Calculated properties

a mean-field microkinetic model on rev-vdW-DF2 (worse than guessing on published processes) predicts that thermal CoSi2 ALD on Co/Si-terminated CoSi2(110) using Co(iPr-dad)2/SiH3N(CH3)2 cycles (doses: 10 Pa for 2 s then 100 Pa for 10 s, with 5 s purges, iPr-dad: 1,4-diisopropyl-1,4-diazabutadiene) (remark: this model missed its lab check; the model has no sink for the precursor's carbon, so any that stays limits growth; no growth of CoSi2, with solid C favoured; that may be false, as this functional puts deposition too far uphill) has a net Co loading per cycle at T = 200 °C of 0.00 atoms/nm², a net Si loading per cycle at T = 200 °C of 0.00 atoms/nm², a net Co loading per cycle at T = 300 °C of 0.00 atoms/nm², a net Si loading per cycle at T = 300 °C of 0.00 atoms/nm², a net Co loading per cycle at T = 400 °C of 0.00 atoms/nm² and a net Si loading per cycle at T = 400 °C of 0.00 atoms/nm².